Calculated properties

1. In3AlAs4 in Cm, neutral In vacancy (site 2 of 6), 48-atom cell, from the pure elements: r2SCAN+D3(BJ) (remark: doubtful: it includes the strain energy of another functional's geometry) E_f 4.02 eV